Computed values

crystal; symmetry; functional; energy of mixing from Au2Pb and Au2Ge in the Fd-3m structure [meV/atom]
Au4PbGe; I-4m2, #119; r2SCAN+SOC; -0.440